First-principles data

Calculations on monoclinic CuZnV2O6 (C2, No. 5) with r2SCAN+U yield a density of 5.05 g/cm³ and an energy above competing phases of 37 meV/atom.
Calculations on orthorhombic CsNa2LaBi2 (Pbcm, No. 57) with r2SCAN yield a density of 4.84 g/cm³ and a cohesive energy of 2.61 eV/atom.
Calculations on tetragonal BaYZrPdAu (I4mm, No. 107) with r2SCAN yield a density of 8.07 g/cm³, an energy above competing phases of 186 meV/atom, a cohesive energy of 4.38 eV/atom and a states at Fermi level of 0.78 per eV per atom.
With r2SCAN+rVV10, we obtain for tetragonal LuVBi2 (P4/nmm, No. 129) a density of 9.15 g/cm³, an energy above competing phases of 306 meV/atom, a cohesive energy of 3.83 eV/atom and a states at Fermi level of 0.70 per eV per atom.
With r2SCAN+rVV10, we obtain for CrRuTe3 (Pm) a density of 7.61 g/cm³, an energy above competing phases of 84 meV/atom, a cohesive energy of 3.93 eV/atom and a states at Fermi level of 0.25 per eV per atom.
Calculations on monoclinic TaNb2Te5 (C2/m, No. 12) (spin polarization neglected) with r2SCAN+rVV10 yield a density of 7.82 g/cm³, a cohesive energy of 4.80 eV/atom and a states at Fermi level of 0.331 per eV per atom.
Calculations on tetragonal GaSn3As5 (P-4, No. 81) with r2SCAN+rVV10 yield a density of 5.60 g/cm³, an energy above competing phases of 21 meV/atom and a cohesive energy of 3.33 eV/atom.
With r2SCAN+rVV10, we obtain for trigonal Pd2HfTaSe6 (P-3m1, No. 164) a density of 8.01 g/cm³, an energy above competing phases of 247 meV/atom, a cohesive energy of 4.69 eV/atom and a states at Fermi level of 0.58 per eV per atom.